First-principles data

- Si0.5Ge0.5(100), with OH on each dimer's Si and H on its Ge, on alternate sides of the row, C atom (in C5H13AlO; bonded to 3 H and C; one of 2 alike) of reacted AlMe2(OiPr) (turned into C5H14AlO2 (with OH from the slab, on Si)), coverage 0.82 per nm²: PBEsol ΔSCF on r²SCAN+rVV10 geometries (remark: not checked against measurements; one random arrangement of the alloy; other products may be lower) C 1s core-level shift with respect to C bound to 3 H and one C in gas-phase dimethylaluminum isopropoxide (DMAI) -1.43 eV
- clean (-111)-oriented monoclinic HfO2 surface, C atom (bonded to 3 H and C) of intact adsorbed EtCOOH, coverage 0.76 × 10¹⁴ cm⁻²: PBEsol ΔSCF on r²SCAN+rVV10 geometries (remark: not checked against measurements; at best metastable, as a reacted form is lower; a bond of the surface opens) C 1s chemical shift relative to C bonded to 3 H and C in gas-phase EtCOOH -1.11 eV